r2SCAN gives As substituting for Se (site 3 of 3) in Mg3Zn5S5Se3 in P3m1 (1 in 12) a lattice constant a of 3.950 Å, a lattice constant c of 25.94 Å, a mean distance from the doped site to its 4 nearest neighbours of 2.410 Å and a change in volume per atom of -0.053 %.
mBEEF predicts that a substitutional tin impurity at the arsenic site in AsAuLa in P6_3/mmc (site fraction 1/8) has a density of states within about 0.4 eV of the Fermi level of 0.629 states/eV per atom.